We ran DFT (PBEsol) on orthorhombic BaCu$_2$EuGa$_4$ (Amm2) and found that its mean distance from Eu to its 19 nearest neighbours is 3.551 Å.